Calculated properties

Task: estimate the DFT-HSE06 result for Mg2Cd3TeS4 in P21.
Answer: computed band gap 2.74 eV

Task: estimate the DFT-r2SCAN result for Ti6TlSb in Pm-3.
Answer: shear modulus 50 GPa and Young's modulus 131 GPa

Task: estimate the DFT-r2SCAN result for GaAlSb2 in P-4m2.
Answer: bulk modulus 55 GPa

Task: estimate the a photovoltaic cell's simulation (drift-diffusion, with G0W0's gap and AMSET on r²SCAN's bands) result for Sr5Bi2Te2Se6 in P-3m1 (light: sun, lifetime: 1, gap: G0W0, bands: semilocal).
Answer: cell efficiency in sunlight 2.58 %, open-circuit voltage in sunlight 0.17 V, short-circuit current per watt in sunlight 301 mA/W and fill factor in sunlight 49 %

Q: What does DFT-r2SCAN give for the BaCaCoN2 (001) surface in P4/nmm?
A: The surface energy is 0.31 J/m2.

Task: estimate the DFT-HSE06 result for FeSi-type ruthenium monosilicide in P213.
Answer: energy of formation -0.86 eV/atom
As measured, RuSi (phase not stated) has a formation enthalpy of -84.098 kJ/mol.

Q: What does DFT-r2SCAN give for NaPd5Si2 in Immm?
A: The energy of formation is -0.54 eV/atom.

Task: estimate the r²SCAN+rVV10 result for the (210) surface of Cs2WSe4 in Pnma.
Answer: surface energy 0.24 J/m2

Q: What does DFT-r2SCAN give for Sr6Y2Ga4O15 in P2/c?
A: The net moment is 0.00 μB/atom.

Q: What does the RPA on formation and cohesion (on r²SCAN's orbitals) give for Ba5Nb4O15 in P-3m1?
A: The cohesive energy by the RPA is 6.23 eV per atom and the formation energy by the RPA is -3.16 eV per atom.

Q: What does DFT-r2SCAN give for antifluorite Rb2Te in Fm-3m?
A: The volume is 52.1 Å³/atom.

Task: estimate the DFT-HSE06 result for Cu2B2TeSe3 in C2.
Answer: computed least direct gap 2.06 eV, density 5.88 g/cm³ and energy above competing phases 69 meV/atom